First-principles data

We ran r2SCAN+rVV10 on the etch step (*N)2(*NH)Si(OH) + HF(g) → (*N)2(*NH)SiF + H2O(g) (HF replacing OH) on (0001) face of beta-Si3N4 carrying 6.0 OH and 6.0 NH groups per square nanometer (1.50 nm² cell) (remark: the surface is metastable, as it has a lower form) and found that its d(Si–F) of the new bond in the product is 1.60 Å.
We ran r2SCAN+rVV10 on the etch step (*Si)2(*SiI)SiI + HF(g) → (*Si)2(*SiI)SiF + HI(g) (HF replacing I) on Si(100)-(2×1):I with one I per dimer atom (1.18 nm² cell) (remark: includes the strain of a crowded layer) and found that its d(Si–F) of the new bond in the product is 1.60 Å.
We ran r2SCAN+rVV10 on the etch step (*O)2SiF2 + CHF3(g) → (*O)SiF3 + *OCHF2 (CHF3 breaking the Si-O back bond; once the site has reacted with 1 HF) on a-SiO2 with a surface fluorine concentration of 4.1 at./nm² (at the Si that starts bonded to F at 1.56, F at 1.57, O at 1.60 and O at 1.60 Å, whose 1.60 Å bond breaks, 1.45 nm² cell) (remark: one patch of a glass that a learned potential made; one site of one small amorphous model; the surface is metastable, as it has a lower form) and found that its d(Si–F) of the new bond in the product is 1.56 Å and its d(O–C) of the new bond in the product is 1.37 Å.
When the etch step (*C)3Si• + SF4(g) → (*C)3SiF + SF3(g) (the dangling bond taking F from SF4) on (0001)-oriented 4H-SiC in which every outermost silicon atom carries one hydrogen atom (0.98 nm² cell) is calculated with r2SCAN+rVV10 (remark: a structure isn't fully relaxed; on the hexagonally stacked one of this polytype's two terraces), the d(Si–F) of the new bond in the product is 1.61 Å.